LiLuO$_{2}$ in Pnma, orthorhombic was studied in r²SCAN, where its electronic permittivity by r2SCAN equals 3.60. Within r²SCAN, Si3B3P3H16 in I212121 is found to have an electronic permittivity by r2SCAN of 1.55. Within r²SCAN, Au$_{2}$AlP$_{3}$S$_{12}$ in P$\bar{4}$2m, tetragonal is found to have an electronic permittivity by r2SCAN of 4.25. In the lab, WS2 (3R, R3m) shows an electronic permittivity of 6.8 (along c, from reflectance at 0.83 um, at liquid-nitrogen temperature). 2H-WS2 in P63/mmc was studied in r²SCAN, where its electronic permittivity by r2SCAN equals 10.65.